First-principles data

DFT (r2SCAN) run on C4 Ta1 Zr3 (Pm-3m, #221) finished: interband ε2 (3 eV) = 12, interband ε2 (5 eV) = 12